Calculated properties

formula; case; functional; remark; result
6-atom Nb cluster on the Ag(111) surface; lowest form found, unreacted with the surface; RPBE; the same calculation in r2SCAN+rVV10 missed its lab check; "average adatom–adatom binding energy per atom of the cluster, isolated-adatom reference (positive = attractive) 2.41 eV; energy to remove one atom from the cluster as an isolated adatom 2.49 eV; E_f/atom, referenced to the bulk metal 1.83 eV; energy released per atom on forming the adsorbed cluster from free gas-phase atoms (positive if exothermic) 4.55 eV; splitting energy into 4-atom + 2-atom adsorbed clusters 2.18 eV; splitting energy into 3-atom + 3-atom adsorbed clusters 2.50 eV"
gaseous CoCp(PMe3); name: (cyclopentadienyl)(trimethylphosphine)cobalt; binary-encounter-Bethe (BEB) theory on Hartree-Fock orbitals with an ωB97M-V threshold; not checked against measurements; "total electron ionization cross section at 50 eV 24.5 Å²; total electron ionization cross section at 70 eV 26.2 Å²; total electron ionization cross section at 100 eV 25.9 Å²; total electron ionization cross section at 200 eV 21.1 Å²; total electron ionization cross section at 500 eV 12.8 Å²; total electron ionization cross section at 1000 eV 7.89 Å²"
pristine β-Ga2O3(010); "etch step (*F)(*O)2(*OH)GaF2 → the surface without it + GaF3(g) (GaF3 leaving; once the site has reacted with 3 HF), 1.37 nm² cell"; r2SCAN+rVV10; "not checked against measurements; it's only for a move to another site; the saddle may be that of another motion; the surface is metastable, as it has a lower form"; "ΔE‡ 1.99 eV; backward activation energy E_a,b (adsorbed products as reference) 1.16 eV"
CHCCHCC on Al/Co-terminated CoAl(110) with 4.4 preadsorbed O atoms/nm²; 0.91 nm² cell; RPBE//rev-vdW-DF2; "the same calculation in rev-vdW-DF2 missed its lab check on clean surfaces; the layer rearranges into a lower form than its reference"; "formation energy with CH4(g) and H2(g) as reference states 8.02 eV; adsorption energy relative to that on the clean surface (positive = destabilized) 0.44 eV"
reaction ZrCpCl* → Zr(Cp)* + Cl* on Al-terminated D023-ZrAl3(110); -; RPBE//rev-vdW-DF2; this method puts whole depositions too far uphill; reaction energy at infinite separation of the adsorbed species -0.23 eV
an O vacancy near the interface of amorphous ZrO2 on amorphous Al2O3; 0.6 Å into the amorphous ZrO2 from interface 1, total charge 0, reaction: the O vacancy + H2 → 2 H on its cations; HISS; "one path at one site in one model; the H2 is bound to the site; an end point may not be fully relaxed; more than one step, with one saddle converged; not checked against measurements"; E_TS − E(site⁰) − E(H2, gas) 0.56 eV
amorphous In-Zn oxide (In:Zn = 2:1); "O atom (bonded to 3 In; 3.04 Å from the defect) at an O vacancy (charge +2; the missing O was bonded to 3 In and 1 Zn; nearest metals In at 2.3 Å, Zn at 2.4 Å, In at 2.7 Å, In at 2.8 Å and In at 3.0 Å)"; LAK on r2SCAN geometries; "such values missed their lab check; a learned potential made the glass; includes a lasting rearrangement of the glass"; C_Q(¹⁷O) 5.57 MHz
a-SiO2 with 4.1 surface OH sites per nm²; band of the O-H stretch of weakly hydrogen-bonded OH bonded to Si (one mode per cell) at the reacting site after the step O-H* + O-Si(nPr)Cl2* → (O)2Si(nPr)Cl* + HCl (earlier: Si(nPr)Cl3 binds at O-H and loses Cl as HCl), 1.5 nm² cell; DFT (PBEsol); "such values missed their lab check in r2SCAN+rVV10; one small patch, and a learned potential made the glass; the product may have lower forms"; ω_harm 3606 1/cm
4H-SiC (P63mc) with Tl on 6.25% of the Si sites (3.0×10²¹ cm⁻³); periodic array of neutral dopants, site beside 4 C (hexagonal), at the undoped r2SCAN lattice, site symmetry 3m, no spin-orbit coupling; DFT (r2SCAN); "not checked against measurements; another form is close in energy, and other methods may prefer it; its carriers are neither clearly free nor bound; the valence band edge is ill-defined"; "calculated mean energy of the minority-spin in-gap impurity band above the valence band maximum 0.52 eV; calculated E_min − E_V for the minority-spin impurity band in the band gap -0.13 eV; calculated minority-spin in-gap impurity band maximum above the valence band edge 0.90 eV; percentage occupancy of the spin-down (minority) impurity band in the gap 39 %; projection of the spin-down (minority) in-gap impurity band onto the Tl atom 22 %; weight on the first coordination shell of Tl of the minority-spin impurity band (IB) within the bandgap 54 %"
amorphous In-Ga-Zn oxide (In:Ga:Zn = 3:2:1); "O atom (bonded to 2 In and 2 Ga; 3.72 Å from the defect) at an O vacancy with two H 2.1 and 4.1 Å away (charge +2; as one H on metal and a hydroxyl; the missing O was bonded to 1 In and 2 Ga; the metals nearest to the vacant site are Ga at 2.4 Å, In at 2.5 Å, Ga at 2.6 Å, In at 3.2 Å and In at 3.3 Å)"; DFT (r2SCAN); "such values missed their lab check; a learned potential made the glass"; "C_Q(¹⁷O) 2.64 MHz; asymmetry η_Q of the quadrupole coupling tensor 0.65"
gaseous HfMe3; name: trimethylhafnium; binary-encounter-Bethe (BEB) theory on G0W0 levels//ωB97X-D3(BJ); not checked against measurements; "Maxwellian electron-impact ionization rate coefficient at T_e = 2 eV 1.2e-15 m³/s; Maxwellian electron-impact ionization rate coefficient at T_e = 3 eV 6.6e-15 m³/s; Maxwellian electron-impact ionization rate coefficient at T_e = 5 eV 3.2e-14 m³/s; Maxwellian electron-impact ionization rate coefficient at T_e = 10 eV 1.4e-13 m³/s"
vacuum-separated ZrO2 (111) slab containing 5 cation planes and constructed from the non-centrosymmetric orthorhombic structure (space group Pca2_1); polar axis c, with 1 × (O added as a peroxide) on each face per 46 Å² cell; one-shot HSE06 on r2SCAN+rVV10 orbitals and geometries; "not checked against measurements; includes the effect of the field from its faces' net charge; it may have no barrier to the lower form; only metastable"; energy of the peroxide-bearing film minus that of the bare film and the O2 consumed, per added O 0.359 eV